Calculated properties

When the reaction Ge-Se + H2S → Ge-SH + H-Se of one molecule with one Ge-Se bond in amorphous GeSe2 (at one 2.4 Å bond picked for a low transition state, with the attacked Ge bonded to 4 Se, and the leaving Se to 2 Ge at an angle of 81° to the bond, in the product) is calculated with r²SCAN+rVV10 (remark: a learned potential made the glass), the Bader charge of the attacked Ge is 1.08 e, the Bader charge of the leaving Se is -0.30 e, the Bader charge of the molecule's S is -0.38 e and the Bader charge of the transferred H is 0.02 e.
We ran r²SCAN+rVV10 on the reaction Ge-S + HCl → Ge-Cl + H-S of one molecule with one Ge-S bond in amorphous GeS2 (at one 2.34 Å bond picked for a low transition state, with the attacked Ge bonded to 2 S, and the leaving S to 2 Ge at an angle of 83° to the bond, in the product) (remark: a learned potential made the glass) and found that its Bader charge of the attacked Ge is 0.97 e, its Bader charge of the leaving S is -0.38 e, its Bader charge of the molecule's Cl is -0.58 e and its Bader charge of the transferred H is 0.04 e.
When the reaction Ge-O + NH3 → Ge-NH2 + H-O of one molecule with one Ge-O bond in GeO₂ with an amorphous structure (at one 1.77 Å bond picked for a low transition state, with the attacked Ge bonded to 4 O, and the leaving O to 2 Ge at an angle of 114° to the bond, at the transition state) is calculated with r²SCAN+rVV10 (remark: a learned potential made the glass), the Bader charge of the attacked Ge is 2.44 e, the Bader charge of the leaving O is -1.20 e, the Bader charge of the molecule's N is -1.35 e and the Bader charge of the transferred H is 0.56 e.
When the reaction Ge-Se + H2 → Ge-H + H-Se of one molecule with one Ge-Se bond in GeSe with an amorphous structure (at one 2.4 Å bond picked as typical, with the attacked Ge bonded to 2 Se and 2 Ge, and the leaving Se to 2 Ge at an angle of 96° to the bond, with the molecule beside it, before it reacts) is calculated with r²SCAN+rVV10 (remark: a learned potential made the glass), the Bader charge of the attacked Ge is 0.44 e, the Bader charge of the leaving Se is -0.52 e, the Bader charge of the molecule's attacking H is -0.01 e and the Bader charge of the transferred H is -0.03 e.